Computed values

La-doped antipolar Pbca HfO₂ (La on 6.25% of cation sites, compensating vacancies on 1.56% of O sites) with the dopants filling adjacent cation planes normal to the polar-phase b axis one after another, variable-cell relaxation to zero stress, Hf₃₀La₂O₆₃ supercell / r2SCAN+rVV10 / mean Bader charge on La atoms 2.14 e / mean Bader charge on Hf atoms 2.72 e / mean Bader charge on O atoms -1.36 e
tetragonal (P42/nmc) HfO2 with La on 3.12% of the cation sites and V on 3.12% of the cation sites, stress-free, one quasi-random Hf30LaVO64 cell / r2SCAN+rVV10 (remark: the tetragonal cell is distorted, and is tetragonal only on average) / mean Bader charge on La atoms 2.15 e / mean Bader charge on Hf atoms 2.74 e / mean Bader charge on V atoms 2.31 e / mean Bader charge on O atoms -1.35 e